Computed values

DFT-r2SCAN run on zinc-blende Si0.5Ge0.5 finished: computed band gap = 0.77 eV; vs experiment: Si0.5Ge0.5 (alloy, amorphous): optical gap 1.43 eV (film, hydrogenated a-Si,Ge:H, about 50 at.% Ge, magnetron sputtered, Tauc plot)